compound & symmetry & theory & volume per atom [Å³ per atom] \\
\hline
ScTiIr2 & Cmmm & optB88-vdW & 15.9 \\